Computed values

| Formula | System | Functional | Remark | Zero-point energy difference (gas − solid) [kJ/mol] |
|---|---|---|---|---|
| reaction Nb<sub>2</sub>Br<sub>10</sub>(cr) = Nb<sub>2</sub>Br<sub>10</sub>(g) | P-1 phase, molecular solid, 1 formula unit in each primitive cell | rev-vdW-DF2 | this method missed its lab check on differences between like compounds | -1.7 |
| solid In(acac)(Me)2 | molecular crystal, space group P-1, Z = 2 in the primitive cell | rev-vdW-DF2 | this method missed its lab check on differences between like compounds | -4.7 |